Computed values

PBEsol+DMFT run on ordered W0.5Mo0.5IrCo2 (space group Amm2), -0.5% (001) biaxial strain finished: largest long-lived d-shell local moment in the paramagnetic state = 0.309 μB, largest instantaneous d-electron local moment = 1.760 μB, mass enhancement m*/m = 1.458
rev-vdW-DF2 run on AgSbO2 (space group Pma2) finished: formation energy from the elements = -0.91 eV per atom